Calculated properties

r2SCAN+rVV10 predicts that LaZrAs (space group I4/mmm) has an energy of formation of -1.15 eV per atom.
r2SCAN+rVV10 gives V₃Mn₃Ni₂O₁₂ (space group #146) a volume of 9.8 Å³ per atom.
r2SCAN meta-GGA predicts that ScCdCsTe₃ (space group #63) has a net moment of 0.00 μB per atom.
DFT (PBEsol) predicts that Ni7B3 (space group P63mc) has a volume of 8.9 Å³ per atom.
DFT (PBE) gives Hf₄Y₂O₁₁ (space group #8) an energy of formation of -3.51 eV per atom.
HSE06 hybrid DFT gives HgCsCl₃ (space group #140) a computed band gap of 1.35 eV.
r2SCAN meta-GGA gives AuCuGd (space group #44) a bulk modulus of 89 GPa.
DFT (PBE) gives LiBePO4 (space group I-4) a volume of 10.1 Å³ per atom.
HSE06 hybrid DFT gives Sc2S3 (space group Fddd) a computed least direct gap of 2.02 eV. In the lab, it shows a band gap of 2.8 eV.
r2SCAN meta-GGA gives CsMgBr₃ (cesium magnesium bromide) (space group #194) a computed band gap of 4.94 eV.
HSE06 hybrid DFT predicts that TlCs₂AsI₆ (space group #225) has a computed least direct gap of 0.99 eV.
r2SCAN+rVV10 gives AuKI₃ (space group #12) a density of 5.31 g/cm³, an energy above competing phases of 10 meV/atom and a cohesive energy of 2.54 eV/atom.
a learned potential, on a structure that the potential relaxed and DFT didn't predicts that Li8Sb2O9 (space group P-1) has a volume by a learned potential, on a structure that it relaxed and DFT didn't of 9.45 Å³ per atom, a formation energy by a learned potential, on a structure that it relaxed and DFT didn't of -2.132 eV per atom and an energy above rivals by a learned potential, on a structure that it relaxed and DFT didn't of 2 meV per atom.
DFT (PBE) predicts that Yb₇Na₂As₆ (space group #148) has a volume of 26.2 Å³ per atom.
HSE06 hybrid DFT gives ScCuBaTe₃ (space group #63) a computed band gap of 0.85 eV.
r2SCAN+rVV10 gives Ga₄As₂O₉ (space group #150) a density of 5.30 g/cm³, an energy above competing phases of 42 meV/atom and a cohesive energy of 4.75 eV/atom.
DFT (PBE) gives Ni₂SmGe₂ (space group #129) a density of 8.29 g/cm³ and a states at Fermi level of 0.61 per eV per atom.
r2SCAN0 predicts that MgSiF6 (space group R-3) has a volume of 11.1 Å³ per atom.
r2SCAN+D4 predicts that GeTe (space group Pm-3m) has an energy of formation of 0.39 eV per atom. As measured, GeTe (R3m) has a formation enthalpy of -33.4 kJ/mol (298 K).
r2SCAN meta-GGA predicts that GaAlSb2 (space group P-4m2) has an energy of formation of -0.25 eV per atom.
HSE06 hybrid DFT gives FeMn₂Te₃ (space group #59) a computed least direct gap of 2.20 eV.
r2SCAN meta-GGA gives Ta₂PbRb₂O₇ (space group #42) a net moment of 0.00 μB per atom.
HSE06 hybrid DFT predicts that matlockite-type barium fluoroiodide has a computed band gap of 5.05 eV.
r2SCAN meta-GGA predicts that Mg2TaN3 (space group P31) has an energy of formation of -1.31 eV per atom.
r2SCAN+rVV10 predicts that rock-salt ZrSe has an energy of formation of -1.20 eV per atom.
r2SCAN meta-GGA predicts that Ag₃CsO₄ (space group #123) (no spin) has a bulk modulus of 40 GPa.
r2SCAN meta-GGA gives Au₃Er₃Sb₄ (space group #220) an energy of formation of -0.89 eV per atom.
DFT (PBE) gives beta-manganese pyrovanadate a density of 3.88 g/cm³, an energy above competing phases of -32 meV/atom and a cohesive energy of 5.76 eV/atom. Experimentally, it has a density of 3.79 g/cm³ (thortveitite type, pycnometry).
DFT (PBE) predicts that Co₂Mn (space group #227) has a net moment of 2.28 μB per atom.
r2SCAN meta-GGA gives ScMnNi2Sb2 (space group I-42d) a volume of 18.1 Å³ per atom.
DFT (PBE) predicts that CrMnRbF₆ (space group #74) has a largest atomic moment of 4.09 μB, a magnetisation of 0.00 T and a lead of parallel spins over the best other order of -11 meV per magnetic atom.
G0W0@r2SCAN gives KBrO₃ (potassium bromate) (space group #160) a computed excess of the least direct gap over the band gap by G0W0, before the exciton of 0.00 eV.